crystal; theory; remark; log10 of the rate constant of the forward reaction in s⁻¹ at 200 °C; log10 of the rate constant of the forward reaction in s⁻¹ at 300 °C; log10 of the rate constant of the forward reaction in s⁻¹ at 400 °C; log10 of the reverse rate constant in s⁻¹ at 300 °C, per site at unit coverages
splitting of chemisorbed C2H5 into adsorbed C2H4 and a hydrogen adatom on Si-terminated WSi2(112) with the tetragonal structure; harmonic transition-state theory on optB88-vdW//rev-vdW-DF2; the same calculation in rev-vdW-DF2 missed its lab check on barriers; -5.5; -2.3; -0.1; 0.0